Calculated properties

r2SCAN+rVV10 run on clean amorphous InGaZnO4 surface, surface Ga atom (bonded to 3 O, and to C of the adsorbate; 1.9 Å below the adsorbate-free surface's top heavy atom) beside intact adsorbed hexafluorobutadiene, at a coverage of 0.86/nm² (remark: one small patch, and a learned potential made the glass; a bond of the surface opens) finished: min. Ga-O bond distance = 1.82 angstrom, distance from Ga to its farthest bonded O neighbor = 1.91 angstrom, Ga–C(ads) bond length = 2.01 angstrom